formula & symmetry & case & functional & calculated electronic band gap [eV] & experimental value \\
\hline
SiGe & Cm & +1.5% shear strain between [001] and [010] & PBEsol & 0.4 & Si0.5Ge0.5 (alloy, amorphous): optical gap 1.45 eV (film, hydrogenated a-Si,Ge:H, about 50 at.% Ge, glow discharge, Tauc plot) \\